According to DFT (PBEsol), EuCo4P3 in P4/mmm (+2% biaxial strain in the (001) plane) has a magnetic moment per atom of 0.86 μB per atom.